DFT results

* TaSbS$_5$ (I4mm): SevenNet-l3i5 (machine-learned potential) volume per atom 37.7 Å^3/atom